Simulation summary

intermetallic NiZn2Al6 (space group P-62m) | HISS | volume 15.1 Å³ per atom